Computed values

[r²SCAN+D4] Cs3KI4 in Cmmm: mean electron effective mass = 0.36 electron masses